Hf₂PdO in Cmcm by SevenNet-l3i5 (machine-learned potential) → ΔEf -1.27 eV per atom
Zr₈Rh in I4/mmm by DFT (PBEsol) → ΔEf -0.13 eV per atom
TaTiC in R3m by WC (remark: doubtful: it includes the strain energy of another functional's geometry) → ΔEf -0.66 eV per atom
Ni3Sn-type Ti₃In by r2SCAN meta-GGA → ΔEf -0.19 eV per atom
Ca₈Pd₅AuZn₂ in Fmm2, Fmm2 atomic arrangement with 33% mixed pairs by r2SCAN+SOC (remark: doubtful: it includes the strain energy of another functional's geometry) → ΔEf -0.63 eV per atom
Ti₃Mg in Pm3̄m by r2SCAN meta-GGA → ΔEf 0.17 eV per atom
ordered SnTe₀.₅Se₀.₅ in P6̄m2 by BEEF-vdW → ΔEf -0.31 eV per atom
W₂TaSe₆ in Cm by rev-vdW-DF2 → ΔEf -0.63 eV per atom
Gd₄Ru₇Ge₆ in Im3̄m by PBE+U → ΔEf -0.54 eV per atom
Ag2ZnSiS2Te2 in C2 by SG4 (remark: doubtful: it includes the strain energy of another functional's geometry) → ΔEf -0.19 eV per atom
Ba3Cd4Ge2 in C2/m by DFT (PBEsol) → ΔEf -0.42 eV per atom
PbSnMgSe₃ in P2₁/m by SOGGA → ΔEf -0.63 eV per atom
stannite Cu₂HgSnTe₄ by vdW-DF2 (remark: doubtful: it includes the strain energy of another functional's geometry) → ΔEf -0.01 eV per atom
MoCu in Pmma by r2SCAN meta-GGA → ΔEf 0.26 eV per atom
Ti2Co6B in Fm-3m by RPA@PBEsol (remark: doubtful: it includes the strain energy of another functional's geometry) → ΔEf -0.28 eV per atom
Ba₃GeS₄ in P4/mmm by DFT (PBEsol) → ΔEf -1.55 eV per atom
Li₅Ir₆Al in Immm by PET-OMat-S (machine-learned potential) → ΔEf -0.07 eV per atom
Ta₂ReTe₃S₃ in Cm by DFT-LDA (remark: doubtful: it includes the strain energy of another functional's geometry) → ΔEf -0.62 eV per atom
IrCo₇ in Fm3̄m by MS-B86bl (remark: doubtful: it includes the strain energy of another functional's geometry) → ΔEf -0.03 eV per atom
Hg3Cd2S5 in R-3m by PET-OMat-S (machine-learned potential) → ΔEf -0.17 eV per atom
Co7RhNi2 in P3m1 by DFT (PBEsol) → ΔEf 0.04 eV per atom
HfMnRhNi in P4̄2m by PET-OMat-S (machine-learned potential) → ΔEf -0.42 eV per atom
HfTe in P6₃/mmc by MS2 (remark: doubtful: it includes the strain energy of another functional's geometry) → ΔEf -0.69 eV per atom
Ag₂Al₂SeS₃ in C2/m by vdW-DF3-opt2 (remark: doubtful: it includes the strain energy of another functional's geometry) → ΔEf -0.65 eV per atom